Benchmark for VO2 (I4/m)

Lattice constant a
- calculated, DFT-PBEsol: 9.998 Å
- calculated, DFT-r2SCAN: 10.03 Å
- calculated, DFT-PBE: 10.12 Å
- experiment: 8.476 Å (VO2 (A_H))

Lattice constant c
- calculated, DFT-r2SCAN: 2.839 Å
- calculated, DFT-PBE: 2.853 Å
- calculated, DFT-PBEsol: 2.814 Å
- experiment: 3.824 Å (VO2 (A_H))